{"formula": "ZnInGa5", "sg": "P4/mmm", "xc": "r2SCAN meta-GGA", "Zn–Ga nearest-neighbor distance [Å]": 2.64, "In–Ga nearest-neighbor distance [Å]": 2.90}
{"formula": "La2Rh4AuSn3", "sg": "P-4m2", "xc": "r2SCAN meta-GGA", "Rh–Sn nearest-neighbor distance [Å]": 2.58, "Rh–Au nearest-neighbor distance [Å]": 2.71, "La–Rh nearest-neighbor distance [Å]": 3.28}
{"formula": "LiTlS2", "sg": "I-42d", "xc": "r2SCAN meta-GGA", "Li–S nearest-neighbor distance [Å]": 2.43, "Tl–S nearest-neighbor distance [Å]": 2.55}
{"formula": "Y2SbSe", "sg": "Pmmn", "xc": "r2SCAN+rVV10", "Y–Se nearest-neighbor distance [Å]": 2.91, "Y–Sb nearest-neighbor distance [Å]": 2.99}
{"formula": "BaAu9Bi2", "sg": "R-3m", "xc": "r2SCAN meta-GGA", "closest Au–Au contact distance [Å]": 2.84, "Au–Bi nearest-neighbor distance [Å]": 3.22, "Ba–Au nearest-neighbor distance [Å]": 3.31}
{"formula": "K6TeO6", "sg": "R-3", "xc": "r2SCAN meta-GGA", "Te–O nearest-neighbor distance [Å]": 1.98, "K–O nearest-neighbor distance [Å]": 2.60}
{"formula": "Ca3Ga2N4", "sg": "C2/m", "xc": "r2SCAN meta-GGA", "Ga–N nearest-neighbor distance [Å]": 1.89, "Ca–N nearest-neighbor distance [Å]": 2.41}
{"formula": "C11H11NO2", "sg": "P2_1/m", "xc": "r2SCAN+rVV10", "C–H nearest-neighbor distance [Å]": 1.08, "C–O nearest-neighbor distance [Å]": 1.21, "C–N nearest-neighbor distance [Å]": 1.29, "closest C–C contact distance [Å]": 1.38}
{"formula": "Hf6Zr2Fe", "sg": "P-62m", "xc": "r2SCAN meta-GGA", "Hf–Fe nearest-neighbor distance [Å]": 2.59, "Hf–Zr nearest-neighbor distance [Å]": 3.05}
{"formula": "C13H8Br2ClN3O2", "sg": "P-1", "xc": "r2SCAN+rVV10", "H–O nearest-neighbor distance [Å]": 1.01, "H–N nearest-neighbor distance [Å]": 1.02, "C–H nearest-neighbor distance [Å]": 1.08, "C–O nearest-neighbor distance [Å]": 1.24, "C–N nearest-neighbor distance [Å]": 1.29, "closest C–C contact distance [Å]": 1.38}
{"formula": "Co4RuGa5", "sg": "P4/mmm", "xc": "r2SCAN meta-GGA", "Co–Ga nearest-neighbor distance [Å]": 2.47, "Ru–Ga nearest-neighbor distance [Å]": 2.56}
{"formula": "plutonium", "sg": "P2_1/m", "xc": "r2SCAN meta-GGA", "closest Pu–Pu contact distance [Å]": 3.17}